Relaxed structures from a DFT study of an ordered monolayer of the sulfonic acid C6H6O3S (R-SO3H → RSO3* + H*, R = phenyl, H* on a surface anion) on bare AlN(10-10)

They can include metastable forms, forms that only their symmetry keeps from distorting, and reference structures, such as a clean host or a free molecule. Many lattices were held, and may come from another functional. Learned potentials proposed many of the starting structures, and made any amorphous part.

A slab (24 Al, 12 C, 12 H, 24 N, 6 O and 2 S atoms), relaxed in rev-vdW-DF2 with the first 24 atoms held:
80
Lattice="-7.8182 1.4622 0 -0.3952 -5.8486 0 0 0 36" pbc="T T F"
N -2.651 -4.917 1
N -7.731 -1.993 1
N -4.993 -0.531 1
Al -6.907 -3.536 1.201
Al -4.17 -2.074 1.201
Al -1.432 -0.612 1.201
Al -1.557 -3.671 1.763
N -5.19 -3.458 1.84
N -2.452 -1.996 1.84
Al -6.638 -0.746 1.763
Al -3.9 0.716 1.763
N -7.532 0.928 1.84
N -1.293 -4.165 3.64
N -6.374 -1.241 3.64
N -3.636 0.221 3.64
Al -0.405 -5.829 3.68
Al -5.485 -2.905 3.68
Al -2.747 -1.443 3.68
Al -2.936 -4.384 4.512
N -6.57 -4.168 4.535
Al -0.198 -2.921 4.512
N -3.832 -2.706 4.535
N -1.094 -1.244 4.535
Al -5.279 0.003 4.512
N -2.665 -4.897 6.331
Al -4.109 -2.174 6.34
N -7.742 -1.97 6.345
Al -1.378 -0.726 6.34
N -5.009 -0.5 6.333
Al -6.846 -3.65 6.353
Al -4.315 -5.097 7.227
Al -1.567 -3.663 7.243
N -5.188 -3.413 7.226
N -2.462 -1.982 7.249
N -7.567 0.949 7.227
Al -6.651 -0.713 7.25
Al -5.522 -2.915 9.045
Al -2.74 -1.448 9.035
N -3.631 0.209 9.033
Al -8.179 -4.378 9.054
N -1.312 -4.183 9.076
N -6.356 -1.22 9.077
N -6.579 -4.137 9.827
Al -2.969 -4.379 9.892
N -3.829 -2.723 9.89
N -1.067 -1.297 9.896
Al -5.328 0.138 9.892
Al -7.982 -1.515 9.954
H -4.017 -2.475 10.875
H -1.169 -1.015 10.885
O -3.041 -4.869 11.687
O -7.847 -1.805 11.731
O -4.812 -0.195 11.67
O -2.807 -1.36 12.438
S -3.483 -0.086 12.355
O -7.993 -4.09 12.642
O -5.831 -2.866 12.678
S -7.283 -2.83 12.725
H -0.559 -1.653 13.507
H -3.057 -3.52 13.785
C -3.787 0.488 13.987
C -7.726 -2.098 14.29
C -0.42 -2.267 14.394
H -4.967 -1.285 14.39
C -3.623 -4.172 14.452
C -4.543 -0.364 14.8
H -7.107 -3.897 15.32
C -7.511 -2.888 15.426
C -0.744 -1.767 15.66
H -1.16 -0.758 15.744
C -3.822 -3.837 15.794
C -4.736 -0.005 16.133
H -3.388 -2.912 16.18
C -4.567 -4.673 16.628
C -7.826 -2.373 16.683
C -0.538 -2.545 16.801
H -5.335 -0.651 16.779
H -7.665 -2.987 17.574
H -4.718 -4.397 17.675
H -0.796 -2.148 17.787

A slab (24 Al, 12 C, 12 H, 24 N, 6 O and 2 S atoms), relaxed in rev-vdW-DF2 with the first 24 atoms held:
80
Lattice="8.2133 4.3864 0 -2.3426 4.3864 0 0 0 36" pbc="T T F"
N 0.482 2.393 1
N 3.22 3.856 1
N 5.958 5.318 1
Al 1.306 0.851 1.201
Al 4.044 2.313 1.201
Al 6.782 3.775 1.201
Al -1.162 2.178 1.763
Al 1.576 3.64 1.763
N -2.057 3.853 1.84
Al 4.313 5.102 1.763
N 0.681 5.315 1.84
N 3.419 6.777 1.84
N -0.898 1.683 3.64
N 1.839 3.146 3.64
N 4.577 4.608 3.64
Al -0.01 0.019 3.68
Al 2.728 1.481 3.68
Al 5.466 2.944 3.68
Al 0.197 2.927 4.512
Al 2.935 4.389 4.512
N -0.699 4.605 4.535
Al 5.672 5.851 4.512
N 2.039 6.067 4.535
N 4.776 7.529 4.535
Al 1.359 0.742 6.339
Al 4.104 2.209 6.338
N 0.464 2.417 6.334
N 3.208 3.882 6.33
N 5.946 5.341 6.345
Al 6.844 3.659 6.356
Al 1.562 3.664 7.208
N -2.055 3.89 7.233
N 0.668 5.34 7.242
N 3.387 6.795 7.228
Al 4.302 5.131 7.252
Al 7.031 6.589 7.261
Al 2.726 1.487 9.019
N 1.839 3.149 9.029
N -0.882 1.678 9.09
Al 5.535 2.958 9.057
Al 8.154 4.357 9.064
N 4.57 4.587 9.07
N 4.798 7.487 9.833
Al 0.189 2.951 9.887
Al 2.925 4.41 9.881
N -0.697 4.598 9.883
N 2.046 6.06 9.884
Al 5.635 5.899 9.964
H -0.865 4.828 10.876
H 1.959 6.331 10.876
O 0.653 2.804 11.691
O 2.835 3.933 11.69
O 5.78 5.403 11.708
O 2.653 1.573 12.374
S 2.009 2.863 12.351
O 5.738 3.109 12.618
O 7.837 4.47 12.639
S 6.383 4.408 12.688
H 2.488 5.408 13.734
H 6.494 7.125 13.714
C 1.74 3.387 14.005
C 5.918 5.113 14.261
C 2.06 4.679 14.427
H 0.981 1.417 14.486
C 6.137 6.469 14.51
C 1.217 2.415 14.865
H 5.267 3.215 15.018
C 5.425 4.267 15.255
C 1.815 5.002 15.763
C 5.849 6.979 15.776
H 5.999 8.044 15.973
H 2.049 6.005 16.126
C 0.993 2.761 16.195
C 5.154 4.784 16.523
C 1.285 4.053 16.64
C 5.365 6.14 16.784
H 0.571 2.022 16.881
H 4.765 4.127 17.306
H 1.098 4.325 17.682
H 5.139 6.55 17.773

A slab (24 Al, 12 C, 12 H, 24 N, 6 O and 2 S atoms), relaxed in rev-vdW-DF2 with the first 24 atoms held:
80
Lattice="-7.8182 1.4622 0 -0.3952 -5.8486 0 0 0 36" pbc="T T F"
N -2.651 -4.917 1
N -7.731 -1.993 1
N -4.993 -0.531 1
Al -6.907 -3.536 1.201
Al -4.17 -2.074 1.201
Al -1.432 -0.612 1.201
Al -1.557 -3.671 1.763
N -5.19 -3.458 1.84
N -2.452 -1.996 1.84
Al -6.638 -0.746 1.763
Al -3.9 0.716 1.763
N -7.532 0.928 1.84
N -1.293 -4.165 3.64
N -6.374 -1.241 3.64
N -3.636 0.221 3.64
Al -0.405 -5.829 3.68
Al -5.485 -2.905 3.68
Al -2.747 -1.443 3.68
Al -2.936 -4.384 4.512
N -6.57 -4.168 4.535
Al -0.198 -2.921 4.512
N -3.832 -2.706 4.535
N -1.094 -1.244 4.535
Al -5.279 0.003 4.512
N -2.656 -4.886 6.333
Al -6.855 -3.646 6.341
N -7.751 -1.972 6.342
Al -1.37 -0.716 6.34
N -5.01 -0.51 6.336
Al -4.107 -2.187 6.351
Al -4.307 -5.099 7.223
N -5.222 -3.435 7.22
N -2.445 -1.962 7.223
Al -6.651 -0.733 7.244
Al -1.575 -3.642 7.256
N -7.547 0.952 7.255
Al -0.408 -5.827 9.047
Al -5.436 -2.912 9.048
Al -2.774 -1.465 9.034
N -3.613 0.23 9.016
N -1.296 -4.17 9.106
N -6.389 -1.262 9.074
N -3.838 -2.675 9.831
Al -3.023 -4.271 9.903
N -6.54 -4.232 9.866
N -1.086 -1.255 9.896
Al -5.229 -0.046 9.889
Al -0.209 -2.908 9.955
H -6.633 -4.011 10.868
H -1.259 -0.986 10.878
O -3.042 -4.881 11.682
O -4.831 -0.156 11.691
O -7.851 -1.674 11.753
S -3.488 -0.067 12.374
O -2.825 -1.335 12.516
O -8.08 -3.944 12.638
O -5.92 -2.778 12.788
S -7.368 -2.686 12.795
H -0.648 -1.509 13.549
H -3.117 -3.45 13.733
C -3.834 0.559 13.982
C -7.854 -1.962 14.342
C -3.684 -4.084 14.417
C -0.532 -2.126 14.437
H -5.025 -1.196 14.421
C -4.611 -0.261 14.808
H -7.267 -3.772 15.376
C -7.669 -2.761 15.477
C -3.917 -3.699 15.74
C -0.879 -1.629 15.698
H -1.291 -0.619 15.778
H -3.497 -2.759 16.102
C -4.842 0.148 16.121
C -4.685 -4.502 16.586
C -8.005 -2.248 16.728
C -0.707 -2.415 16.839
H -5.46 -0.472 16.775
H -4.865 -4.185 17.617
H -7.869 -2.867 17.619
H -0.984 -2.02 17.821

A slab (16 Al, 6 C, 6 H, 16 N, 3 O and 1 S atoms), relaxed in rev-vdW-DF2 with the first 16 atoms held:
48
Lattice="-5.0804 2.9243 0 -0.3952 -5.8486 0 0 0 36" pbc="T T F"
N -4.994 -0.531 1
N -2.256 0.931 1
Al -4.17 -2.074 1.201
Al -1.432 -0.612 1.201
Al -1.557 -3.671 1.763
N -2.452 -1.996 1.84
Al -3.9 0.716 1.763
N -4.794 2.39 1.84
N -1.293 -4.165 3.64
N -3.636 0.221 3.64
Al -0.405 -5.829 3.68
Al -2.747 -1.443 3.68
Al -2.936 -4.384 4.512
Al -0.198 -2.921 4.512
N -3.832 -2.706 4.535
N -1.094 -1.244 4.535
Al -1.374 -0.715 6.341
N -5.002 -0.511 6.336
N -2.275 0.959 6.332
Al -4.109 -2.19 6.353
Al -1.575 -3.64 7.221
N -2.457 -1.954 7.239
Al -3.912 0.737 7.247
N -4.816 2.404 7.235
N -1.307 -4.18 9.016
Al -5.442 -2.903 9.05
Al -2.771 -1.473 9.065
N -3.625 0.223 9.099
Al -2.98 -4.263 9.873
Al -0.206 -2.975 9.897
N -3.845 -2.681 9.888
N -1.066 -1.289 9.9
H -1.206 -0.991 10.877
O -2.072 1.162 11.643
O -0.317 -3.478 11.687
H -3.122 -2.061 12.187
S -1.304 -4.278 12.508
O -0.706 -5.389 13.19
C -2.732 -2.059 13.214
C -1.912 -3.094 13.667
H -3.687 -0.212 13.767
C -3.066 -1.043 14.109
C -1.447 -3.162 14.984
H -0.814 -3.994 15.295
C -2.602 -1.082 15.425
C -1.806 -2.143 15.866
H -2.861 -0.273 16.113
H -1.452 -2.174 16.899

A slab (16 Al, 6 C, 6 H, 16 N, 3 O and 1 S atoms), relaxed in rev-vdW-DF2 with the first 16 atoms held:
48
Lattice="5.4756 2.9243 0 -2.3426 4.3864 0 0 0 36" pbc="T T F"
N 0.482 2.393 1
N 3.22 3.856 1
Al 1.306 0.851 1.201
Al 4.044 2.313 1.201
Al -1.162 2.178 1.763
Al 1.576 3.64 1.763
N -2.057 3.853 1.84
N 0.681 5.315 1.84
N -0.898 1.683 3.64
N 1.839 3.146 3.64
Al -0.01 0.019 3.68
Al 2.728 1.481 3.68
Al 0.197 2.927 4.512
Al 2.935 4.389 4.512
N -0.699 4.605 4.535
N 2.039 6.067 4.535
Al 1.36 0.743 6.343
N 0.461 2.415 6.334
N 3.215 3.88 6.336
Al 4.109 2.199 6.351
Al 1.562 3.665 7.217
N -2.061 3.887 7.247
N 0.659 5.333 7.222
Al 4.296 5.128 7.252
N 1.843 3.13 9.018
Al 0.449 5.875 9.039
N -0.895 1.675 9.101
Al 5.42 2.896 9.077
Al 0.207 2.956 9.859
Al 2.874 4.443 9.894
N -0.694 4.595 9.881
N 2.044 6.039 9.88
H -0.786 4.853 10.875
O 0.624 2.756 11.678
O 2.87 3.789 11.697
S 1.954 2.844 12.398
O 2.483 1.531 12.656
H 2.91 5.291 13.612
C 1.6 3.611 13.95
C 2.234 4.798 14.313
H 0.213 2.038 14.485
C 0.691 2.97 14.796
C 1.943 5.358 15.558
H 2.42 6.297 15.85
C 0.403 3.547 16.032
C 1.028 4.74 16.412
H -0.312 3.062 16.7
H 0.793 5.192 17.378

A slab (16 Al, 6 C, 6 H, 16 N, 3 O and 1 S atoms), relaxed in rev-vdW-DF2 with the first 16 atoms held:
48
Lattice="-5.0804 2.9243 0 -0.3952 -5.8486 0 0 0 36" pbc="T T F"
N -4.994 -0.531 1
N -2.256 0.931 1
Al -4.17 -2.074 1.201
Al -1.432 -0.612 1.201
Al -1.557 -3.671 1.763
N -2.452 -1.996 1.84
Al -3.9 0.716 1.763
N -4.794 2.39 1.84
N -1.293 -4.165 3.64
N -3.636 0.221 3.64
Al -0.405 -5.829 3.68
Al -2.747 -1.443 3.68
Al -2.936 -4.384 4.512
Al -0.198 -2.921 4.512
N -3.832 -2.706 4.535
N -1.094 -1.244 4.535
Al -4.112 -2.178 6.342
N -5.011 -0.504 6.333
N -2.264 0.952 6.336
Al -1.371 -0.727 6.352
Al -1.568 -3.649 7.246
N -2.473 -1.983 7.233
Al -3.918 0.748 7.222
N -4.802 2.431 7.238
Al -2.7 -1.441 9.047
N -3.644 0.208 9.019
N -1.283 -4.166 9.099
Al -0.039 -0.016 9.068
Al -0.238 -2.807 9.875
N -3.806 -2.747 9.883
N -1.106 -1.229 9.893
Al -2.551 1.425 9.892
H -3.961 -2.454 10.858
O -4.748 -0.403 11.617
O -2.722 1.019 11.723
S -3.595 0.052 12.47
O -2.874 -1.054 13.04
H -3.317 -3.224 13.639
C -4.33 0.987 13.775
H -0.8 -3.422 14.063
C -4.158 -3.655 14.181
C -0.358 -2.49 14.424
C -4.718 -2.989 15.273
C -0.898 -1.817 15.517
H -4.296 -2.032 15.587
C -0.341 -0.608 15.943
H -1.772 -2.231 16.025
H -0.776 -0.079 16.794

A slab (40 Al, 12 C, 12 H, 40 N, 6 O and 2 S atoms), relaxed in rev-vdW-DF2 with the first 40 atoms held:
112
Lattice="-13.2937 -1.4621 0 -0.3952 -5.8486 0 0 0 36" pbc="T T F"
N -5.389 -6.379 1
N -13.207 -4.917 1
N -2.651 -4.917 1
N -10.469 -3.455 1
N -7.731 -1.993 1
Al -12.383 -6.46 1.201
Al -9.645 -4.998 1.201
Al -6.907 -3.536 1.201
Al -4.17 -2.074 1.201
Al -1.432 -0.612 1.201
N -10.665 -6.383 1.84
Al -4.295 -5.133 1.763
N -7.927 -4.92 1.84
Al -12.113 -3.671 1.763
Al -1.557 -3.671 1.763
N -5.19 -3.458 1.84
Al -9.376 -2.209 1.763
N -13.008 -1.996 1.84
N -2.452 -1.996 1.84
Al -6.638 -0.747 1.763
N -4.031 -5.627 3.64
N -11.849 -4.165 3.64
N -1.293 -4.165 3.64
N -9.112 -2.703 3.64
N -6.374 -1.241 3.64
Al -10.961 -5.829 3.68
Al -0.405 -5.829 3.68
Al -8.223 -4.367 3.68
Al -5.485 -2.905 3.68
Al -2.747 -1.443 3.68
N -12.045 -7.092 4.535
Al -5.674 -5.846 4.512
N -9.308 -5.63 4.535
Al -2.936 -4.384 4.512
N -6.57 -4.168 4.535
Al -10.754 -2.921 4.512
Al -0.198 -2.921 4.512
N -3.832 -2.706 4.535
Al -8.017 -1.459 4.512
N -1.094 -1.244 4.535
Al -12.33 -6.566 6.344
N -5.396 -6.35 6.326
N -13.229 -4.892 6.338
N -2.651 -4.894 6.337
N -10.49 -3.446 6.328
Al -4.106 -2.178 6.342
N -7.744 -1.967 6.344
Al -9.585 -5.121 6.353
Al -6.846 -3.648 6.353
Al -1.369 -0.727 6.352
Al -7.039 -6.549 7.217
N -10.689 -6.378 7.238
Al -4.304 -5.096 7.215
N -7.946 -4.888 7.236
Al -12.137 -3.643 7.226
N -5.191 -3.419 7.227
Al -9.4 -2.205 7.218
N -2.467 -1.979 7.24
Al -1.569 -3.648 7.259
N -13.017 -1.955 7.253
N -4.022 -5.629 9.011
N -11.859 -4.189 9.021
Al -10.919 -5.837 9.054
Al -8.188 -4.408 9.12
N -1.289 -4.16 9.128
Al -5.515 -2.948 9.051
N -9.124 -2.741 9.063
Al -2.694 -1.429 9.053
N -6.345 -1.248 9.056
Al -0.045 -0.009 9.083
Al -8.068 -1.369 9.697
Al -5.698 -5.75 9.843
N -9.302 -5.662 9.891
Al -2.968 -4.4 9.916
N -6.554 -4.169 9.887
Al -10.77 -2.967 9.888
Al -0.23 -2.807 9.901
N -3.815 -2.72 9.873
N -11.628 -1.288 9.904
N -1.104 -1.226 9.92
H -3.985 -2.417 10.842
H -12.156 -6.845 10.885
O -5.154 -6.284 11.588
O -12.948 -4.687 11.669
O -10.806 -3.465 11.668
O -3.231 -4.75 11.753
H -0.498 -0.739 12.269
S -4.321 -5.454 12.53
H -7.208 -5.268 12.464
S -11.773 -4.264 12.514
C -6.81 -4.412 13.006
O -11.138 -5.356 13.193
C -5.431 -4.223 13.156
C -13.317 -2.13 13.257
H -8.756 -3.595 13.401
C -7.681 -3.463 13.539
O -3.77 -6.219 13.612
C -12.37 -3.072 13.668
H -1.475 -4.737 13.834
C -4.912 -3.116 13.831
H -3.834 -2.964 13.922
C -0.746 -5.488 14.14
C -7.177 -2.349 14.215
C -5.798 -2.181 14.365
H -7.866 -1.601 14.618
C -11.768 -3.029 14.929
H -5.399 -1.307 14.882
H -11.039 -3.79 15.212
C -13.443 -6.881 15.4
C -12.12 -1.998 15.799
H -0.41 -4.604 16.078
H -11.663 -1.946 16.789

A slab (40 Al, 12 C, 12 H, 40 N, 6 O and 2 S atoms), relaxed in rev-vdW-DF2 with the first 40 atoms held:
112
Lattice="-1.9475 10.235 0 -7.8182 1.4622 0 0 0 36" pbc="T T F"
N -2.256 0.931 1
N -7.336 3.856 1
N -4.598 5.318 1
N -1.861 6.78 1
N -6.941 9.704 1
Al -6.512 2.313 1.201
Al -3.774 3.775 1.201
Al -1.037 5.237 1.201
Al -6.117 8.161 1.201
Al -3.379 9.623 1.201
Al -1.162 2.178 1.763
N -4.794 2.39 1.84
N -2.057 3.852 1.84
Al -6.243 5.102 1.763
Al -3.505 6.564 1.763
N -7.137 6.777 1.84
N -4.399 8.239 1.84
Al -8.585 9.489 1.763
Al -5.847 10.951 1.763
N -9.48 11.163 1.84
N -0.898 1.683 3.64
N -5.979 4.608 3.64
N -3.241 6.07 3.64
N -8.321 8.994 3.64
N -5.583 10.456 3.64
Al -0.01 0.019 3.68
Al -5.09 2.944 3.68
Al -2.352 4.406 3.68
Al -7.433 7.33 3.68
Al -4.695 8.792 3.68
Al -2.541 1.465 4.512
N -6.175 1.681 4.535
N -3.437 3.143 4.535
Al -7.621 4.389 4.512
Al -4.884 5.851 4.512
N -8.517 6.067 4.535
Al -2.146 7.314 4.512
N -5.78 7.529 4.535
N -3.042 8.991 4.535
Al -7.226 10.238 4.512
N -2.272 0.945 6.325
Al -3.713 3.667 6.341
N -4.604 5.343 6.325
N -1.864 6.802 6.337
Al -6.067 8.059 6.343
N -6.969 9.729 6.334
Al -6.452 2.195 6.356
N -7.346 3.884 6.35
Al -8.79 6.585 6.354
Al -3.316 9.505 6.352
Al -3.922 0.742 7.216
Al -1.187 2.183 7.223
N -4.797 2.429 7.235
N -2.073 3.864 7.236
Al -6.24 5.143 7.22
Al -3.512 6.595 7.221
N -4.428 8.255 7.227
N -9.498 11.196 7.239
N -7.142 6.813 7.255
Al -8.608 9.523 7.26
N -3.225 6.056 9.021
Al -4.645 8.807 9.041
N -5.598 10.447 9.014
N -0.917 1.65 9.069
Al -5.114 2.893 9.059
Al -2.296 4.405 9.054
N -5.93 4.609 9.071
Al -7.472 7.307 9.088
N -8.324 8.989 9.107
Al -1.945 10.203 9.119
Al -7.664 4.468 9.692
Al -2.565 1.421 9.903
N -6.179 1.695 9.897
N -3.416 3.114 9.892
Al -4.849 5.89 9.883
N -8.493 6.021 9.888
Al -2.212 7.391 9.902
N -5.768 7.515 9.897
N -3.06 8.984 9.891
Al -7.269 10.338 9.869
H -3.536 3.376 10.882
H -5.901 7.819 10.873
O -2.151 6.668 11.65
O -6.728 9.894 11.636
O -2.737 1.037 11.722
O -4.404 5.649 11.684
H -6.172 1.788 12.071
S -3.094 5.821 12.44
S -5.686 10.494 12.543
O -2.565 4.549 12.853
C -5.794 2.012 13.079
O -5.063 9.53 13.398
C -4.604 1.444 13.541
H -7.414 3.345 13.574
H -1.651 7.947 13.692
C -6.473 2.902 13.915
C -3.475 6.796 13.86
H -5.365 5.801 14.201
C -2.546 7.747 14.285
C -4.649 6.537 14.57
C -4.07 1.753 14.795
H -3.141 1.283 15.127
C -5.96 3.216 15.176
C -2.797 8.445 15.465
C -4.757 2.65 15.611
C -4.887 7.249 15.744
H -6.501 3.907 15.828
H -2.083 9.199 15.803
C -3.962 8.194 16.193
H -5.808 7.074 16.304
H -4.355 2.907 16.593
H -4.158 8.75 17.113

A slab (40 Al, 12 C, 12 H, 40 N, 6 O and 2 S atoms), relaxed in rev-vdW-DF2 with the first 40 atoms held:
112
Lattice="-13.2937 -1.4621 0 -0.3952 -5.8486 0 0 0 36" pbc="T T F"
N -5.389 -6.379 1
N -13.207 -4.917 1
N -2.651 -4.917 1
N -10.469 -3.455 1
N -7.731 -1.993 1
Al -12.383 -6.46 1.201
Al -9.645 -4.998 1.201
Al -6.907 -3.536 1.201
Al -4.17 -2.074 1.201
Al -1.432 -0.612 1.201
N -10.665 -6.383 1.84
Al -4.295 -5.133 1.763
N -7.927 -4.92 1.84
Al -12.113 -3.671 1.763
Al -1.557 -3.671 1.763
N -5.19 -3.458 1.84
Al -9.376 -2.209 1.763
N -13.008 -1.996 1.84
N -2.452 -1.996 1.84
Al -6.638 -0.747 1.763
N -4.031 -5.627 3.64
N -11.849 -4.165 3.64
N -1.293 -4.165 3.64
N -9.112 -2.703 3.64
N -6.374 -1.241 3.64
Al -10.961 -5.829 3.68
Al -0.405 -5.829 3.68
Al -8.223 -4.367 3.68
Al -5.485 -2.905 3.68
Al -2.747 -1.443 3.68
N -12.045 -7.092 4.535
Al -5.674 -5.846 4.512
N -9.308 -5.63 4.535
Al -2.936 -4.384 4.512
N -6.57 -4.168 4.535
Al -10.754 -2.921 4.512
Al -0.198 -2.921 4.512
N -3.832 -2.706 4.535
Al -8.017 -1.459 4.512
N -1.094 -1.244 4.535
Al -12.33 -6.566 6.344
N -5.398 -6.35 6.327
N -13.228 -4.893 6.337
N -2.653 -4.895 6.335
N -10.488 -3.445 6.328
Al -4.107 -2.178 6.342
N -7.744 -1.966 6.346
Al -9.584 -5.12 6.353
Al -6.847 -3.648 6.354
Al -1.37 -0.727 6.35
Al -7.04 -6.548 7.221
N -10.687 -6.378 7.236
Al -4.304 -5.097 7.217
N -7.947 -4.886 7.241
Al -12.137 -3.641 7.223
N -5.192 -3.419 7.229
Al -9.399 -2.205 7.22
N -13.018 -1.956 7.247
N -2.468 -1.979 7.237
Al -1.57 -3.649 7.255
Al -10.919 -5.832 9.048
N -4.021 -5.63 9.013
N -11.855 -4.185 9.019
Al -8.189 -4.404 9.127
N -1.292 -4.167 9.117
Al -5.517 -2.947 9.053
N -9.126 -2.736 9.073
Al -2.691 -1.431 9.052
N -6.347 -1.245 9.062
Al -0.049 -0.017 9.078
Al -8.072 -1.361 9.703
Al -5.694 -5.749 9.849
N -9.308 -5.653 9.903
Al -2.966 -4.399 9.913
N -6.553 -4.169 9.894
Al -10.78 -2.955 9.887
Al -0.232 -2.819 9.89
N -3.816 -2.719 9.869
N -11.631 -1.282 9.884
N -1.099 -1.24 9.914
H -3.98 -2.416 10.84
H -12.181 -6.839 10.86
O -5.13 -6.275 11.596
O -12.912 -4.82 11.62
O -10.908 -3.368 11.705
O -3.221 -4.724 11.753
S -4.305 -5.428 12.531
H -7.194 -5.314 12.516
S -11.802 -4.292 12.489
C -6.809 -4.436 13.032
O -11.068 -5.341 13.144
C -5.433 -4.205 13.143
H -8.769 -3.68 13.474
O -3.759 -6.173 13.629
C -7.696 -3.505 13.573
C -12.592 -3.281 13.697
H -11.037 -1.772 13.676
C -4.931 -3.068 13.78
H -3.856 -2.882 13.833
H -0.984 -3.172 13.866
C -11.962 -2.117 14.137
C -7.208 -2.364 14.214
C -0.503 -2.268 14.247
C -5.832 -2.148 14.319
H -7.906 -1.63 14.627
H -5.447 -1.251 14.806
C -12.561 -1.381 15.16
C -1.081 -1.524 15.273
H -12.483 -6.307 15.499
H -2.032 -1.843 15.701
C -0.466 -0.355 15.728
H -1.33 -5.62 16.524
